DFT results

DFT (LDA) run on monoclinic CdC₄N₂H₄Cl₂(100) slab (space group C2/m), 11.5 Å thin film finished: calculated band gap = 2.22 eV
hybrid DFT (HSE06) run on CsScS2 (space group R3m), (11-20) surface, 13.4 Å film finished: calculated band gap = 2.85 eV
hybrid DFT (HSE06) run on orthorhombic MgCaO₂ (space group Pmmn) finished: calculated band gap = 5.94 eV
hybrid DFT (HSE06) run on rhombohedral MgNi₄P₂(11-20) slab (space group R-3m), 3.8 Å thin film finished: calculated band gap = 0.00 eV
hybrid DFT (HSE06) run on cubic PtAg₃(311) slab (space group Pm-3m), 4.8 Å thin film finished: calculated band gap = 0.00 eV
DFT-PBEsol run on orthorhombic V₄WRu(100) slab (space group Cmmm), 8.4 Å thin film finished: calculated band gap = 0.00 eV
hybrid DFT (HSE06) run on tetragonal CuAu₅Sn₄(110) slab (space group I4), 17.8 Å thin film finished: calculated band gap = 0.00 eV
sX-LDA run on orthorhombic MgCdSSe (space group Pmn2₁) finished: calculated band gap = 2.02 eV
DFT (r2SCAN) run on MgHf2Zr2N5 (space group Cm) finished: calculated band gap = 0.00 eV
hybrid DFT (HSE06) run on Sc₃RuPt₂, film, in (10-10) orientation,, ~12 Å slab cut parallel to the {211} planes of the cubic parent structure finished: calculated band gap = 0.00 eV
hybrid DFT (HSE06) run on La5Cu4Zn (space group P4/mmm) finished: calculated band gap = 0.00 eV
BEEF-vdW run on Pb5Se4Te (space group Immm), (100) surface, 8.7 Å film finished: calculated band gap = 0.80 eV
HSE06+D3 run on Bi3SbS2Se2Te2 (space group Pm) finished: calculated band gap = 0.75 eV
hybrid DFT (HSE06) run on Ca₃Mg₂Al, film, in (110) orientation,, ≈11 Å thick, Ca → La substitution at the outermost Ca sites finished: calculated band gap = 0.00 eV
DFT (r2SCAN) run on rhombohedral Ba₂MgAu(11-20) slab (space group R3m), 14.2 Å thin film finished: calculated band gap = 0.00 eV
DFT (r2SCAN) run on monoclinic Y₂OsNiSi₃Ge (space group Pm) finished: calculated band gap = 0.00 eV